Au; EAM (force field); G_H: 27.53 GPa; Young's modulus E in the Hill approximation: 78.30 GPa; stiffness matrix element C11: 186.5 GPa; stiffness matrix element C12: 157.5 GPa; stiffness matrix element C44: 42.21 GPa; Poisson's ratio ν_H in the Hill approximation: 0.422 [measured: shear modulus 27 GPa (fcc), Young's modulus 78 GPa (isotropic), C11 186 GPa (single crystal, 298 K, adiabatic), C12 157 GPa (single crystal, 298 K, adiabatic), C44 42 GPa (fcc), Poisson's ratio 0.42 (fcc)]
Ti5Pb3 (P6_3/mcm); SevenNet-0 (machine-learned potential); B_0: 77 GPa